Simulation summary

amorphous Ga-Zn oxide (Ga:Zn = 2:1), Ga atom (neighbours O at 1.86, 1.90 and 1.90 Å; H at 1.55 Å; nearest metal Ga at 2.77 Å; 1.55 Å from the defect) at interstitial H (charge -1; as H on metal; nearest metals Ga at 1.5 Å, Zn at 2.4 Å, Ga at 2.5 Å, Ga at 2.9 Å and Ga at 3.3 Å); r²SCAN ΔSCF (remark: not checked against measurements; a learned potential made the glass; usually not the lowest form at this charge; without the cell's charged background, about 0.2 eV higher per unit of positive charge); Ga 2p core-level binding energy shift relative to the Ga average in the defect-free film -0.07 eV